{"compound": "Al4ZnAg3Sr2", "space_group": "No. 115", "method": "r2SCAN", "minimum silver–aluminum bond distance d_min [Å]": 2.62, "minimum zinc–aluminum bond distance d_min [Å]": 2.62, "minimum strontium–silver bond distance d_min [Å]": 3.42}
{"compound": "C15H19IN2O4S2", "space_group": "P1", "method": "r2SCAN+rVV10", "minimum carbon–sulfur bond distance d_min [Å]": 1.68, "minimum hydrogen–iodine bond distance d_min [Å]": 2.59}
{"compound": "Rh9CrWV", "space_group": "No. 160", "method": "r2SCAN", "minimum chromium–rhodium bond distance d_min [Å]": 2.63, "first-neighbor distance r(Rh–Rh) [Å]": 2.65, "minimum vanadium–rhodium bond distance d_min [Å]": 2.65, "minimum tungsten–rhodium bond distance d_min [Å]": 2.66}
{"compound": "InScZnO4", "space_group": "No. 74", "method": "r2SCAN", "minimum zinc–oxygen bond distance d_min [Å]": 2.01, "minimum scandium–oxygen bond distance d_min [Å]": 2.12, "minimum indium–oxygen bond distance d_min [Å]": 2.17}
{"compound": "C16H18Br2Sn", "space_group": "No. 4", "method": "r2SCAN+rVV10", "minimum carbon–hydrogen bond distance d_min [Å]": 1.08, "first-neighbor distance r(C–C) [Å]": 1.39, "minimum tin–carbon bond distance d_min [Å]": 2.13, "minimum tin–bromine bond distance d_min [Å]": 2.52}
{"compound": "CaCu2Si", "space_group": "R3m", "method": "r2SCAN", "minimum copper–silicon bond distance d_min [Å]": 2.37, "first-neighbor distance r(Cu–Cu) [Å]": 2.42, "minimum calcium–copper bond distance d_min [Å]": 2.90}
{"compound": "MnLaCsTe3", "space_group": "No. 63", "method": "r2SCAN+rVV10", "minimum manganese–tellurium bond distance d_min [Å]": 2.71, "minimum lanthanum–tellurium bond distance d_min [Å]": 3.20, "minimum cesium–tellurium bond distance d_min [Å]": 3.82}
{"compound": "Sc2HfGa", "space_group": "P4/mmm", "method": "r2SCAN", "minimum scandium–gallium bond distance d_min [Å]": 2.91, "minimum scandium–hafnium bond distance d_min [Å]": 3.18}
{"compound": "KSb4F13", "space_group": "I4/m", "method": "r2SCAN+rVV10", "minimum antimony–fluorine bond distance d_min [Å]": 1.94, "first-neighbor distance r(F–F) [Å]": 2.69, "minimum potassium–fluorine bond distance d_min [Å]": 2.70}
{"compound": "Ga2Rh4NiY", "space_group": "No. 123", "method": "r2SCAN", "minimum nickel–rhodium bond distance d_min [Å]": 2.58, "minimum rhodium–gallium bond distance d_min [Å]": 2.58, "minimum yttrium–rhodium bond distance d_min [Å]": 2.77}
{"compound": "RhLaCaGe2", "space_group": "No. 12", "method": "r2SCAN", "first-neighbor distance r(Ge–Ge) [Å]": 2.47, "minimum rhodium–germanium bond distance d_min [Å]": 2.48, "minimum lanthanum–rhodium bond distance d_min [Å]": 3.01, "minimum calcium–germanium bond distance d_min [Å]": 3.08}
{"compound": "RbPO3", "space_group": "P21/c", "method": "r2SCAN", "minimum phosphorus–oxygen bond distance d_min [Å]": 1.49, "minimum rubidium–oxygen bond distance d_min [Å]": 2.90}